At the r2SCAN with HSE06 band edges level, a F-on-O substitution in Zn4P6ON12 [I-43m] (at the chemical potentials of the host's decomposition phases) shows a defect formation energy E^f for a mid-gap Fermi level of 0.74 eV.

At the r2SCAN with HSE06 band edges level, a Sn-on-Bi substitution in NdBi2O4Br [P4/mmm] (Δμ at the growth limit of lowest defect ΔH_f) shows a formation energy at the VBM for charge state +1 of 0.21 eV.

At the DFT-r2SCAN level, a-Al0.8B0.2O1.5 on top of AlGaAs2 (remark: a learned potential made the glass; this method failed its lab check) shows a density of the dielectric of 2.588 g/cm^3 and an insulator's high-frequency relative permittivity ε_∞ of 2.469.

According to r2SCAN+rVV10, Cu3Au(111) on top of Sr-ended SrVO3(001) has an interfacial separation of 3.07 Å.